crystal & symmetry & case & method & remark & result \\
\hline
SnAl$_2$I$_4$Br$_2$ & P1 & - & HSE06+D3 & - & computed bandgap 3.00 eV \\
Al$_4$Ni$_2$ScCa & Amm2 & (0 1 0)-oriented surface, film thickness 8.0 Å & GGA-PBEsol & - & density of electronic states g(E) within roughly 0.2 eV on either side of the Fermi level 0.627 states/eV per atom \\
MnBaP$_2$S$_8$ & P-3 & - & HSEsol & - & magnetic moment per atom 0.25 μB/atom \\
Mg$_6$STe$_4$Se & C2 & - & PET-OMat-S (machine-learned potential) & - & formation enthalpy -0.95 eV/atom \\
celestine (strontium sulphate) & - & (0 0 1)-oriented surface, film thickness 10.3 Å & HSE & - & surface energy γ 0.40 J m-2 \\
Bi$_2$CuKS$_4$ & P2$_1$ & Cd-on-Cu substitution, substitution level 1/4 & HSE & - & computed largest eigenvalue gap in the neighborhood of the Fermi level 1.295 eV; computed HOMO-LUMO gap 0.000 eV \\
AgBaSi & Immm & (1 0 0)-oriented surface, film thickness 6.7 Å & PET-OMat-S (machine-learned potential) & - & surface energy γ 0.64 J m-2 \\
cerium fluorosulfide & P4/nmm & - & PBEsol+SOC & - & density of electronic states g(E) within roughly 0.2 eV on either side of the Fermi level 2.271 states/eV per atom; largest atomic spin magnetic moment 0.810 Bohr magnetons; maximum absolute site-resolved orbital moment m$_{orb}$ 0.922 Bohr magnetons \\
purple plague (AuAl2) & Fm-3m & (311) surface, 9.1 Å film & PET-OMat-S (machine-learned potential) & - & surface energy γ 1.29 J m-2 \\
MoK$_2$O$_3$S & C2/m & neutral vacant O site (2-fold site), 28-atom simulation cell & WC & doubtful & computed largest eigenvalue gap in the neighborhood of the Fermi level 1.665 eV \\
Ni$_2$Co$_4$Nb$_5$Ti & Imm2 & - & GGA-PBEsol & - & volume per atom 13.5 A^3/atom \\
Ba$_2$NaO$_6$I & I4/mmm & S-on-O substitution, substitution level 1/18 & HSEsol & - & computed largest eigenvalue gap in the neighborhood of the Fermi level 3.157 eV; computed HOMO-LUMO gap 3.157 eV \\
Sn$_2$Zn$_2$PSb$_3$ & C2 & In-on-Zn substitution, substitution level 1/8 & r²SCAN+SOC & doubtful: it includes the strain energy of another functional's geometry & ΔE$_{sub}$ 0.47 eV \\
Y2SnN & P63/mmc & (10-10) surface, 15.1 Å film & r²SCAN+SOC & - & work function 3.35 eV \\
SrCa2LaRu & P4/mmm & neutral La-on-Ru antisite, 30-atom cell & GGA-PBEsol & - & density of electronic states g(E) within roughly 0.4 eV on either side of the Fermi level 0.884 states/eV per atom \\
Au$_4$Ti$_3$Zr & P4mm & - & AM05 & - & density of electronic states g(E) within roughly 0.4 eV on either side of the Fermi level 0.621 states/eV per atom \\